DFT results

Q: What does DFT (r2SCAN) give for BaMg3Zn2 (No. 191)?
A: The real permittivity ε′ at 633 nm is -14 and the imaginary part of the dielectric function at 633 nm is 12.

Q: What does DFT (r2SCAN) give for La4Ru2In5 (No. 10)?
A: The real permittivity ε′ at 633 nm is -6.5 and the imaginary part of the dielectric function at 633 nm is 18.

Task: estimate the DFT (r2SCAN) result for Ag2NiO2 (No. 12).
Answer: real permittivity ε′ at 633 nm 3.4 and imaginary part of the dielectric function at 633 nm 8.5

Task: estimate the DFT (r2SCAN) result for ScRh4ZnAl2 (No. 123).
Answer: real permittivity ε′ at 633 nm 4.5 and imaginary part of the dielectric function at 633 nm 18

Q: What does DFT (r2SCAN) give for YIn5 (No. 65)?
A: The real permittivity ε′ at 633 nm is -25 and the imaginary part of the dielectric function at 633 nm is 30.

Q: What does DFT (r2SCAN) give for Zr4Pt2N (No. 227)?
A: The real permittivity ε′ at 633 nm is 4.4 and the imaginary part of the dielectric function at 633 nm is 18.

Task: estimate the DFT (r2SCAN) result for Hf3Au4Ge2 (No. 189).
Answer: real permittivity ε′ at 633 nm 11 and imaginary part of the dielectric function at 633 nm 16

Q: What does DFT (r2SCAN) give for HfTa4B6 (Cmmm)?
A: The real permittivity ε′ at 633 nm is 0.40 and the imaginary part of the dielectric function at 633 nm is 21.